DFT results

According to PBEsol+D3(BJ), Ba$_{2}$SnPbO$_{6}$ in C2/m (under uniaxial strain of +2% in the [100] direction) has a strain energy per atom of 3.115 meV per atom and a uniaxial stress (+ tensile, − compressive) of 3.255 GPa.
At the r2SCAN0 level, Ga$_{4}$As$_{2}$PSb in I$\bar{4}$ (remark: doubtful: it includes the strain energy of another functional's geometry) shows an enthalpy of mixing ΔH$_{mix}$ from the I$\bar{4}$2m end members Ga$_{4}$P$_{3}$Sb and Ga$_{4}$As$_{3}$Sb of 4.217 meV per atom.
According to PET-MAD-S 1.6 (machine-learned potential), KBrCl$_{2}$ in R$\bar{3}$m has an atomic volume of 28.9 Å^3/atom.
At the HSE06 level, Cl6Cs2GeMg in Fm-3m shows a calculated density of 3.379 g/cm^3, a nearest-neighbor distance averaged over all atoms of 2.778 Å, a lattice parameter along the a axis of 10.42 Å and a mean bond length between the Mg site and its 6 nearest neighbours of 2.533 Å.
At the r2SCAN level, CaZnAsF in P4/nmm shows a lowest zone-center optical phonon frequency (negative if imaginary) of 78.86 cm-1, a lattice thermal conductivity (κ$_{xx}$ + κ$_{yy}$ + κ$_{zz}$)/3 at 300 K of 3.764 W/mK, an in-plane (⊥ c) lattice thermal conductivity at 300 K of 4.407 W/mK and a mean κ$_{lat}$ of the monoisotopic crystal at T = 300 K of 3.795 W/mK.
At the DD-PBE0 level, Lu$_{3}$TaO$_{7}$ in C222$_{1}$ (constrained to the La$_{3}$TaO$_{7}$ lattice) shows a calculated band-gap energy of 5.67 eV.
According to r2SCAN+rVV10, CuGa$_{3}$P$_{2}$Se$_{2}$ in P$\bar{4}$m2 has an average electron effective mass of 0.11 mₑ.
According to r2SCAN, K$_{2}$ScInO$_{4}$ in P2/m has an average electron effective mass of 0.39 mₑ.
At the r2SCAN level, Cs$_{2}$NaInH$_{6}$ in Fm$\bar{3}$m (remark: without LO-TO splitting) shows a highest Γ-point phonon frequency of 1342 cm-1.
At the r2SCAN level, TaPt$_{3}$Zn$_{2}$ in P4/mmm shows an atomic volume of 14.8 Å^3/atom.
At the r2SCAN+rVV10+SOC level, Cs$_{2}$PbO$_{3}$ in Cmc2$_{1}$ (remark: doubtful) shows an atomic volume of 22.0 Å^3/atom.
According to r2SCAN-L, LiAgTe in Cmme has an atomic volume of 27.0 Å^3/atom.